Formula  Symmetry  Case  Theory  Result
ZrTiCu  No. 107  element: Cu  r2SCAN+rVV10  field gradient Vzz at Cu -3.96 10²¹ V/m²; asymmetry η of the gradient at Cu 0.00; quadrupole coupling of ⁶³Cu 21.09 MHz; quadrupole resonance frequency of ⁶³Cu 10.54 MHz
YCu2O4  I41/a  -  r2SCAN+rVV10  field gradient Vzz at Cu -9.37 10²¹ V/m²; asymmetry η of the gradient at Cu 0.18; quadrupole resonance frequency of ⁶³Cu 25.05 MHz; quadrupole coupling of ⁶³Cu 49.84 MHz
Ba₂CuP₂  No. 12  -  r2SCAN+rVV10  field gradient Vzz at Cu -9.10 10²¹ V/m²; asymmetry η of the gradient at Cu 0.11; quadrupole resonance frequency of ⁶³Cu 24.26 MHz; quadrupole coupling of ⁶³Cu 48.42 MHz